Simulation summary

* La2Ag4ZnIn3 (space group Amm2): DFT (r2SCAN) v_t (polycrystal) 1.459 km s⁻¹, elastic-constant Debye temperature T_D 170.9 K
* Co3Pt6CuNi2 (space group C2/m): MACE-MPA-0 (machine-learned potential) v_t (polycrystal) 2.414 km s⁻¹, elastic-constant Debye temperature T_D 335.9 K
* aluminum vanadate (AlVO4) (space group Cmcm): DFT (r2SCAN) v_t (polycrystal) 4.541 km s⁻¹, elastic-constant Debye temperature T_D 679.2 K
* La2YLuPSbBi2 (space group Pm): PET-OMAD-S (machine-learned potential) v_t (polycrystal) 1.661 km s⁻¹, elastic-constant Debye temperature T_D 177.9 K
* Mg2SeTe (space group P4/mmm): DFT-PBEsol v_t (polycrystal) 2.859 km s⁻¹, elastic-constant Debye temperature T_D 330.8 K
* BaCaGe4S10 (space group P1): DFT-PBEsol v_t (polycrystal) 2.305 km s⁻¹, elastic-constant Debye temperature T_D 272.6 K
* In4Al2NSb3As2 (space group Pm): PET-OMat-S (machine-learned potential) v_t (polycrystal) 2.164 km s⁻¹, elastic-constant Debye temperature T_D 237.0 K
* Rb3Al2GaBi3H3 (space group R3): MACE-MPA-0 (machine-learned potential) v_t (polycrystal) 1.405 km s⁻¹, elastic-constant Debye temperature T_D 152.7 K